Calculated properties

clean c-TaN(100), distorted, full inhibitor layer of bis(dimethylamino)dimethylsilane (bound by SiMe2(NMe2)2 → SiC4H12N* + C2H6N*), grafting density 1.3 molecules/nm², 1.54 nm² simulation cell by r2SCAN+rVV10 (remark: its electronic state is in doubt) -> average length of the Si–N bonds anchoring the molecules to the surface 1.73 Å, average length of the N–Ta bonds anchoring the molecules to the surface 2.40 Å, Bader charge of the largest adsorbed moiety of a molecule, averaged over the molecules 0.76 e, dipole moment change per cell with respect to the uninhibited surface (positive end outward = positive) 0.99 e Å